Computed values

Calculations on cubic intermetallic MoZn3 (No. 221) with DFT (PBEsol) yield a mean density of states in a window of roughly ±0.2 eV centred on EF of 0.252 states/eV per atom and a Fermi velocity averaged over the Fermi surface of 4.868 10⁵ m/s.
Calculations on a neutral gold-on-lanthanum antisite defect in trigonal intermetallic La2Au3Zn6 (No. 157) (33-site supercell, all Δμ = 0 relative to the elemental phases) with BEEF-vdW (remark: doubtful: it includes the strain energy of another functional's geometry) yield an energy of formation of 1.81 eV.
With WC, we obtain for a tetragonal intermetallic LaPt2Zn4(001) slab (No. 136) (t_film = 10.5 Å) a workfunction of 3.67 eV.
With HSE06 hybrid DFT, we obtain for tetragonal CsClF (No. 139) a heat of formation of -1.85 eV atom⁻¹.
Calculations on zinc replacing aluminum (site 2 of 3) in orthorhombic intermetallic La2Ir3CuAl4 (No. 21) (1/12 substitution) with PET-OMAD-S (machine-learned potential) yield an energy of substitution of 0.81 eV.
Calculations on the (111) surface of UAl3 (Pm-3m) (12.2 Å film) with DFT (PBEsol) (remark: not the ground state; doubtful) yield a workfunction of 3.65 eV.
With SevenNet-0 (machine-learned potential), we obtain for orthorhombic intermetallic AuAg4In (No. 65) a heat of formation of -0.06 eV atom⁻¹.
With r2SCAN meta-GGA, we obtain for orthorhombic InAl3P4 (indium aluminum phosphide) (No. 25) a bulk modulus of 85 GPa.
Calculations on a neutral carbon interstitial in hexagonal TiNbGaC (titanium niobium gallium carbide) (No. 187) (32-site supercell, all Δμ = 0 relative to the elemental phases) with SevenNet-l3i5 (machine-learned potential) yield an energy of formation of 1.04 eV.
Calculations on a rhombohedral intermetallic Ta6NbCo6(10-11) slab (No. 166) (t_film = 12.6 Å) with HSEsol yield a computed bandgap energy of 0.00 eV.
With HSE06 hybrid DFT, we obtain for chromium replacing copper in a sheet of CuGeO3 (copper germanate) (1/6 substitution) (remark: doubtful) an IP of 5.36 eV.
Calculations on a thin film exposing the (001) face of LaAlGe2 (lanthanum aluminum germanide) (slab thickness of about 7 Å, surface indexed in the ordered cell) with HSE12s+SOC yield a computed bandgap energy of 0.00 eV.
Calculations on a neutral lanthanum vacancy defect (site 4 of 5) in tetragonal intermetallic MgLa12In3 (No. 123) (calculated in a cell of 32 atoms) with r2SCAN+SOC yield a mean density of states in a window of roughly ±0.4 eV centred on EF of 1.238 states/eV per atom.
With DFT (PBEsol), we obtain for tellurium replacing copper in 2H delafossite cuprous aluminate (1/8 substitution) (remark: doubtful) a total magnetic moment per cell of 0.125 μB and a largest single-site spin moment (m_max) of 0.023 μB.
With r2SCAN meta-GGA, we obtain for a (110) slab of tetragonal ScCrO4 (scandium chromium oxide) (No. 141) (t_film = 7.2 Å) an E_surf of 0.79 J/m^2.
Calculations on an isolated sheet of trigonal Ca2In2S5 (calcium indium sulfide) (No. 164) (1 ML) with HSE06+D3 yield a cleavage energy of 0.21 J/m^2.
Calculations on monoclinic intermetallic Pt2Ni8Ga (No. 12) with MACE-MPA-0 (machine-learned potential) yield a bulk modulus of 200 GPa.
With r2SCAN meta-GGA, we obtain for a neutral C vacancy (site 1 of 3) in Ge2SiC (Pm) (24-atom cell) a mean outward relaxation of the nearest neighbours around the defect of -0.131 angstrom and a displacement d_max of the most displaced host atom of 0.396 angstrom.
With r2SCAN+SOC, we obtain for the (11-20) surface of CaHSBr (P63mc) (6.5 Å film) a conduction band minimum below the vacuum level of 1.74 eV.
With DFT (PBEsol), we obtain for tetragonal Pt12Si3Ge (No. 111) a heat of formation of -0.48 eV atom⁻¹.
With HSE06 hybrid DFT, we obtain for the (001) surface of AuIn (Cmcm) (6.4 Å film) a workfunction of 4.24 eV.
Calculations on bromine replacing sulfur (site 1 of 2) in triclinic Ga8TeSe5S2 (No. 1) (1/4 substitution) with r2SCAN+D3(BJ) yield a computed largest Eg near the Fermi energy of 0.478 eV and a computed occupied-unoccupied gap of 0.000 eV.
Calculations on ZrTi2Mn (P4/mmm) with PET-OMat-S (machine-learned potential) yield a c44 of 28.51 GPa, a νH of 0.356, a longitudinal wave velocity of the polycrystalline aggregate of 5.254 km/s, a transverse sound velocity vt of the polycrystalline aggregate of 2.484 km/s and a θD^el of 325.8 K.
With DFT (PBEsol), we obtain for the (110) surface of MnFeNiGa (F-43m) (8.0 Å film) (remark: doubtful) a total magnetic moment per atom of 0.68 μB/atom.
Calculations on aluminum replacing germanium (site 3 of 3) in monoclinic SnGe3SeTe3 (No. 8) (1/18 substitution) with HSE06 hybrid DFT yield an energy of substitution of -0.17 eV.
With DFT (PBEsol), we obtain for tetragonal intermetallic PdPt3Ni4Sn8 (No. 107) a heat of formation of -0.26 eV atom⁻¹.
Calculations on the (010) surface of Ti4Ni2P3 (Amm2) (5.4 Å film) with DFT (PBEsol) yield a workfunction of 3.80 eV.
With DFT (PBEsol), we obtain for the (100) surface of YMnGe (P4/nmm) (11.8 Å film) a total magnetic moment per atom of 0.72 μB/atom.
With SevenNet-l3i5 (machine-learned potential), we obtain for a rhombohedral intermetallic IrCo2AgAl4(11-20) slab (No. 166) (t_film = 6.3 Å) an E_surf of 1.44 J/m^2.
With optB88-vdW, we obtain for the (010) surface of Ir2Ni (Immm) (12.9 Å film) a workfunction of 5.39 eV.
With DFT (PBEsol), we obtain for aluminum replacing molybdenum in a sheet of MoTe2 (molybdenum ditelluride) (dopant: Al, 6.25%) a conduction band minimum below the vacuum level of 4.68 eV.
Calculations on Zr3CuAl3Si2 (P-62m) with r2SCAN meta-GGA yield a lattice constant a of 6.737 angstrom, a unit-cell parameter c of 3.794 angstrom, a density of 5.283 g/cm^3, a mean nearest-neighbor separation of 2.581 angstrom and a shortest interatomic distance of 2.525 angstrom.